DFT results

Within r²SCAN, CuInHfSe2S (space group Cmcm) is found to have an energy spacing of the two uppermost valence bands of 0.08 eV.